crystal, space group, method, formation energy [eV/atom]
CuSbTeSe, P3m1, HSE, -0.2
Cs2TlCuVTe4, Pna21, r²SCAN, -0.7
Li7MgCu4Ge3Si, R3m, r2SCAN+rVV10, -0.3
Hf3Te4, P63/m, r2SCAN+rVV10, -0.9
MgAlSiP3, Cm, r²SCAN, -0.6
NaPt2Be2, I4/mmm, DFT-LDA, -0.4
Cs4RbSiBiAs2, P21/m, r²SCAN, -0.5
LiTa8Mo4N16, P4/mmm, r²SCAN, -1.0
Cd3InGaAs2Se2S, Cm, r²SCAN, -0.6
Tc2CuIn8, P4/mmm, r²SCAN, -0.1
BaSbTe3, P212121, r²SCAN, -0.9
SrTa2Nb2O6, P4/mmm, r²SCAN, -2.7
Cs2Al2GeTeO9, P21/m, HSE, -2.1
Ag2Ni2(TeO3)3, R3, r2SCAN+U, -0.9
Nb3O7F, Pmmn, HSE, -2.8
TlAl3Te5, P21, r²SCAN, -0.5